Calculations on H in an interstitial position next to substitutional S in Si-I (charge 0, spin 1/2, about C3v symmetry, nucleus: Si with 4 Si at 2.35 to 2.37 Å, 3.81 Å from the atom with the most spin, mean of 6 alike) with PBEsol on HSE06 geometries (remark: the cell is far too small for this state) yield a Voronoi spin population of the atom of 0.015 electrons.